Calculated properties

At the r²SCAN+U level, Cr3O10Sr4 in No. 139 shows a mean atoms-in-molecules (AIM) charge on Sr of 1.61 e, a mean atoms-in-molecules (AIM) charge on Cr of 2.07 e and a mean atoms-in-molecules (AIM) charge on O of -1.26 e.